Task: estimate the HSE06 hybrid DFT result for the C_Si–H complex near the interface between SiO2 and the polar faces of 4H-SiC (3.8 Å into the 4H-SiC from interface 2, the C face, (000-1), of 4H-SiC against SiO2) (remark: one site in one model; not checked against measurements).
Answer: binding energy (positive if bound) relative to a free H atom (Fermi level at the CBM of 4H-SiC) 2.31 eV

Q: What does HISS give for the nitrogen-vacancy–hydrogen complex near the interface of Al2O3-capped GaN(0001) (0.9 Å into the GaN from interface 2, the N face, (000-1), of GaN against Al2O3) (remark: one site in one model; a lower state of another sort isn't counted; the passivant doesn't stay bonded at the defect; an unsure charge correction; not checked against measurements)?
A: The binding energy (positive if bound) relative to a free H atom (charge +3 before and after) is 3.33 eV and the binding energy (positive if bound) relative to a free H atom (Fermi level at the VBM of GaN) is 4.53 eV.

Task: estimate the HISS result for a vacancy on the Si site with added H near the Si3N4/Si(001) interface (3.8 Å into the Si from interface 1) (remark: one site in one model; includes a wider rearrangement of the stack; the passivant doesn't stay bonded at the defect; its rebonding leaves an atom further out short of a bond; not checked against measurements).
Answer: binding energy (positive if bound) relative to a free H atom (charge +2 before and after) 2.90 eV and binding energy (positive if bound) relative to a free H atom (Fermi level at the VBM of Si) 2.90 eV

Q: What does HSE06 hybrid DFT give for the nitrogen-vacancy–hydrogen complex near the interface of SiO2-capped GaN(1-100) (0.5 Å into the GaN from interface 1) (remark: one site in one model; includes a wider rearrangement of the stack; the carrier is trapped on other atoms nearby; not checked against measurements)?
A: The binding energy (positive if bound) relative to a free H atom (charge 0 before and after) is 2.49 eV.